Q: What does HSE give for Ga replacing Hf (GaHf) in ordered Hf0.5Zr0.5O2 (Pc) (polar orthorhombic phase, Hf and Zr in alternate (001) planes, charge +1, spin 1, about C1 symmetry, nucleus: Hf with 7 O at 2.02 to 2.23 Å, 3.76 Å from the atom with the most spin) (remark: a lower, rearranged state exists)?
A: The site spin magnetisation (Voronoi-cell integration) is -0.018 electrons, the s-projected spin magnetization within the atom's PAW sphere is -0.001 electrons, the atomic p spin population ρ_p (PAW sphere) is -0.001 electrons and the d contribution to the site's PAW-sphere spin magnetisation is -0.017 electrons.

Task: estimate the ωB97M-V//ωB97X-D3(BJ) result for the gas-phase dissociation Hhfac⁺ → CF3CCHC(O)CF3 + OH⁺ (parent molecule: hexafluoroacetylacetone (enol)) (remark: not checked against measurements).
Answer: fragmentation energy at 0 K 8.02 eV

Task: estimate the RPBE//rev-vdW-DF2 result for an adlayer of chd on Ru(0001) (1.59 nm² cell, chd: 1,3-cyclohexadiene) (remark: not checked against measurements; at best metastable in rev-vdW-DF2; a forced packing, past saturation).
Answer: average chemisorption or physisorption energy per adsorbate at 5.0 per nm², negative if bound 1.45 eV

Task: estimate the GGA-PBEsol result for ThCr2Si2-type ScCo2Si2 (r2SCAN structure).
Answer: ρ₀λ product along a (constant mean free path approximation) 16.8 ×10⁻¹⁶ Ω m², ρλ along the c axis at constant λ 10.3 ×10⁻¹⁶ Ω m² and resistivity × mean free path (constant MFP, based on direction-averaged conductivity) 13.9 ×10⁻¹⁶ Ω m²

Task: estimate the RPBE + Boltzmann transport result for Heusler LiRhGa2 (remark: the same calculation in r2SCAN missed its lab check).
Answer: electron mean free path at 295 K, ρλ/ρ_ph 3.79 nm and current-weighted electron mean free path at 295 K 4.07 nm

Q: What does RPBE at r2SCAN's lattice give for the Ti–C complex (TiHf–CO) in monoclinic hafnium dioxide (P21/c) (charge +4, at a 3-fold site of O, C1 symmetry)?
A: The average distance between the defect C atom and 2 neighboring O atoms is 1.324 Å.

Task: estimate the transition-state theory on r2SCAN-D4//PBE0-D3(BJ) result for the gas-phase reaction ZrH4 + H2S → ZrH3(SH) + H2 (remark: not checked against measurements; the reactants first form a complex; the barrier from the reactants' complex may be much higher; at the collision or kT/h limit).
Answer: decadic logarithm of the rate per molecule (s⁻¹) at T = 200 °C with 100 Pa of the co-reactant 6.9, decadic logarithm of the rate per molecule (s⁻¹) at T = 300 °C with 100 Pa of the co-reactant 6.8 and decadic logarithm of the rate per molecule (s⁻¹) at T = 400 °C with 100 Pa of the co-reactant 6.8

Task: estimate the LDA result for La-doped wurtzite AlN with La on 8.33% of cation sites (stress-free, one quasi-random Al44La4N48 cell).
Answer: open-circuit longitudinal sound velocity along the c axis 9.58 km s⁻¹

Task: estimate the B2GP-PLYP-D3(BJ)//ωB97X-D3(BJ) result for the gas-phase dissociative ionization e⁻ + SnF2(OH)2 → SnF2(OH) + OH⁺ + 2 e⁻ (remark: not checked against measurements).
Answer: thermochemical onset at 0 K 16.60 eV

Task: estimate the r2SCAN+rVV10 result for the reaction Ru(tmm)(CO)3 → Ru(tmm)(CO)2* + CO (Ru(tmm)(CO)3 = tricarbonyl(trimethylenemethane)ruthenium) at a full inhibitor layer of hexafluoroacetylacetone (enol) (bound by Hhfac + NH2* → C5HO2F6* + NH3; 1.7 per nm²), less one molecule per cell, on a-Si3N4 surface bearing 4.3 NH2 groups and 4.3 NH groups per nm² (1.16 nm² cell) (remark: an unconfirmed saddle; one patch of a glass that a learned potential made; the slab has a lower form).
Answer: QTAIM charge of the reacting N atom at the transition state -1.57 e, QTAIM charge of the reacting Ru atom at the transition state 0.86 e and QTAIM charge of the reacting C atom at the transition state 1.10 e

Task: estimate the ωB97M-V//ωB97X-D3(BJ) result for the gas-phase dissociation Sn(iPr)(NMe2)3⁺ → Sn(iPr)(NMe2)2⁺ + NMe2 (remark: not checked against measurements).
Answer: fragmentation energy at 0 K 1.57 eV

Task: estimate the r2SCAN-D4/SMD//B3LYP-D4 result for aqueous-phase rupture of the Si–O linkage by the HF/H3O⁺ pair in titanium silicate modeled as the cluster Si(OH)3-OTi(OH)3 (3 further explicit waters, etchant at 1 mol/L, its parts already together, an alternative to the lowest path found, associative path) (remark: this method missed its lab check; the metal has fewer neighbors than in many solids, so may react far more easily than its film; the metal may hold too few waters; forms with a further bridge, which can be much lower, were left out).
Answer: ΔG‡(25 °C, largest rise from reactants or any earlier minimum) 37.5 kJ mol⁻¹

Q: What does r2SCAN with semicore states give for an O atom (bonded to 2 In and 1 Ga at 1.97 to 2.07 Å) in amorphous oxide with a metal composition of In:Ga:Zn = 2:1:1 (defect-free, quenched sample 1) (remark: such values missed their lab check; a learned potential made the glass)?
A: The electric quadrupole coupling constant C_Q of the O-17 nucleus is 4.15 MHz.

Q: What does RPBE + transition-state theory with r2SCAN vibrations give for zirconium disilicide (ZrSi2) (Cmcm) (0.2 at.% excess Si) (remark: the same calculation in r2SCAN missed its lab check on diffusion in compounds; a lower path may exist)?
A: The activation energy for net-transport (non-tracer) diffusion of whole formula units along the c axis at 300 °C is 3.81 eV, the log10 D_c of whole formula units (D_c in cm²/s, net transport along c, not tracer) at 100 °C is -51.8, the log10 D_c of whole formula units (D_c in cm²/s, net transport along c, not tracer) at 300 °C is -33.8 and the log10 D_c of whole formula units (D_c in cm²/s, net transport along c, not tracer) at 400 °C is -28.8.

Task: estimate the RPBE//rev-vdW-DF2 result for H2O* -> OH* + H* on RhSi(011) with the MnP structure, Si-terminated, in the b < a < c setting (remark: not checked against measurements).
Answer: ΔE of reaction with adsorbates at infinite separation -0.91 eV

Q: What does r²SCAN give for the Zr–C complex (ZrSi–CSi) in α-quartz silicon dioxide (charge 0, C1 symmetry, local vibrational mode: the 2nd highest of 5, mainly a stretch of O-C, in a phonon gap) (remark: the structure may be metastable in r2SCAN)?
A: The KE(defect C)/KE(mode) is 0.38, the modal KE fraction (nearby O, higher value of 2) is 0.16, the squared amplitude of the normalised mass-weighted eigenvector on one O atom at a distance of 1.39 Å from the defect C is 0.10, the modal KE fraction (nearby O, lower value of 2) is 0.09 and the angle of the mode eigenvector to the crystallographic c axis at the defect's carbon atom is 79 degrees.

Q: What does LAK ΔSCF on r2SCAN geometries give for an O atom (neighbours Ga at 1.82 Å (which has 4 O), Ga at 1.85 Å (4 O), Ga at 1.95 Å (5 O)) in amorphous Ga-Zn mixed oxide with a molar Ga-to-Zn ratio of 5:1 (defect-free, quenched sample 1) (remark: not checked against measurements; a learned potential made the glass)?
A: The O 1s core-level shift (CLS) from the mean O binding energy in the pristine film is 0.69 eV.

Task: estimate the ωB97M-V without VV10//ωB97X-D3(BJ) result for gaseous GeCl3(OMe) (name: trichloro(methoxy)germane) (remark: not checked against measurements).
Answer: static isotropic electronic polarizability α_iso 12.8 Å³

Task: estimate the r2SCAN with semicore states result for an O atom (bonded to 3 In and 1 Zn at 2.02 to 2.61 Å) in amorphous oxide with a metal composition of In:Ga:Zn = 3:1:1 (defect-free, quenched sample 4) (remark: such values missed their lab check; a learned potential made the glass).
Answer: electric quadrupole coupling constant C_Q of the O-17 nucleus 3.15 MHz

Task: estimate the scalar-relativistic r2SCAN result for an isolated pair of neutral B and Co atoms (lowest electronic state found, positive if the Co end is positive).
Answer: permanent dipole moment (PDM) at R = 0.1 Å -0.44 D, permanent dipole moment (PDM) at R = 0.125 Å -0.41 D, permanent dipole moment (PDM) at R = 0.15 Å -0.31 D, permanent dipole moment (PDM) at R = 0.2 Å -0.21 D, permanent dipole moment (PDM) at R = 0.25 Å -3.25 D and permanent dipole moment (PDM) at R = 0.3 Å -3.70 D

Q: What does HISS give for an O vacancy with added N near the interface of amorphous Al2O3 on amorphous InGa3Zn2O8 (2.6 Å into the amorphous InGa3Zn2O8 from interface 1) (remark: one site in one model; a metastable level in HSE06; the same calculation in HSE06 missed its lab check)?
A: The thermodynamic transition level ε(0/-1) relative to the valence band maximum of amorphous InGa3Zn2O8 is 2.74 eV.

Task: estimate the B2GP-PLYP-D3(BJ)//ωB97X-D3(BJ) result for the gas-phase dissociative ionization e⁻ + In(vinyl)2 → In(vinyl) + C2H3⁺ + 2 e⁻ (remark: not checked against measurements).
Answer: thermochemical onset at 0 K 9.93 eV

Q: What does RPBE//rev-vdW-DF2 give for the reaction 8/3 MoSi2(s) + Mo(C6H6)2(g) → 11/3 MoC(s) + 16/3 SiC(s) + 3 CH4(g) (remark: this method missed its lab check, putting depositions too far uphill)?
A: The ZPE-uncorrected reaction energy (electronic energies only) is -3.24 eV, the reaction free energy at 200 °C with each gas at 1 bar is -4.54 eV, the reaction free energy at 300 °C with each gas at 1 bar is -4.73 eV and the reaction free energy at 400 °C with each gas at 1 bar is -4.93 eV.

Q: What does r2SCAN ΔSCF give for the O atom (of those within 4 Å) whose 1s level changes most at an O vacancy holding one H (charge -1; with two electrons trapped on metals) in amorphous oxide with a metal composition of In:Ga:Zn = 5:1:3 (remark: not checked against measurements; a learned potential made the glass; most sites may ionize in a larger cell; most sites are probably less stable than at charge +1)?
A: The 1σ spread of the O 1s core-level binding-energy shift over 6 sites is 0.47 eV.

Task: estimate the B2GP-PLYP-D3(BJ)//ωB97X-D3(BJ) result for the gas-phase dissociative electron attachment e⁻ + Ta(OMe) → Ta + OCH3⁻ (remark: not checked against measurements; includes a large, rough spin-orbit shift; spin-contaminated; an atom's spin-orbit lowering may be too small).
Answer: thermochemical onset at 0 K 2.86 eV

Q: What does ωB97M-V//ωB97X-D3(BJ) give for the gas-phase dissociative ionization e⁻ + ZnPh2 → ZnPh + Ph⁺ + 2 e⁻ (remark: not checked against measurements)?
A: The thermochemical onset at 0 K is 11.66 eV.

Q: What does GGA-PBEsol give for layered h-Al0.75Sc0.25N (constrained flat) with 12.5 cat.% Mg and charge-compensating nitrogen vacancies (4.17% of N sites) (stress-free, one quasi-random Al30Sc12Mg6N46 cell) (remark: the same calculation in HSE06 missed its lab check)?
A: The calculated band gap (counting any defect levels) is 0.61 eV.

Q: What does ωB97M-V//ωB97X-D3(BJ) give for gaseous WS (name: tungsten monosulfide) (remark: a ground state's spin is unsure)?
A: The ΔE_relax (cation, neutral geometry → cation geometry) is -0.01 eV and the ΔE_relax (anion, neutral geometry → anion geometry) is -0.12 eV.

Q: What does HISS give for N on Si's site with added H near the interface of Al2O3 on Si(001) (3.5 Å into the Si from interface 1, the upper (001) face of Si against Al2O3) (remark: one site in one model; one charge is only metastable; the same calculation in HSE06 missed its lab check)?
A: The trap energy E_T − E_V for the -1/-2 transition, referenced to the Si valence band is 1.45 eV.

Task: estimate the DD-PBE0 result for a-In-Zn-O (In:Zn = 1:2) containing an O_i defect (at a site where it rests at charge 0 as a peroxide ion, with O bonded to In at 2.18 Å, In at 2.23 Å, In at 2.32 Å, and O bonded to Zn at 2.02 Å, Zn at 2.05 Å, Zn at 2.27 Å, Fermi level at the conduction band minimum, against ½O2) (remark: a learned potential made the glass; not checked against measurements, and a related check on crystals missed; a single hole may be bound too weakly; one site in one model; includes a lasting rearrangement of the glass; a lower form of another sort isn't counted).
Answer: E_f (q = -1) 0.44 eV

Task: estimate the r²SCAN result for Cu_Si at the Σ11 (113)[1-10] symmetric tilt grain boundary in CaF2-type NiSi2 (substituting for Si 0.8 Å from the boundary plane, one solute atom per 0.72 nm²) (remark: not checked against measurements; the solute relaxes over 1 Å off that site).
Answer: E_seg vs. substitutional solute in bulk NiSi2 (E_seg < 0: segregation favored) 0.32 eV

Task: estimate the r2SCAN+rVV10 result for polar orthorhombic (Pca21) ZrO2 with Al on 12.5% of the cation sites and compensating vacancies on 3.12% of the O sites, with the dopants filling adjacent cation planes in turn, normal to the polar phase's a axis (stress-free, Zr28Al4O62 cell, single domain, axis 1 the long one and 3 along the polarization as counted from fluorite) (remark: not checked against measurements; the polar phase is strongly distorted).
Answer: stiffness matrix element C11 312 GPa, stiffness matrix element C22 377 GPa, stiffness matrix element C33 379 GPa, stiffness matrix element C23 137 GPa, stiffness matrix element C13 105 GPa and stiffness matrix element C12 137 GPa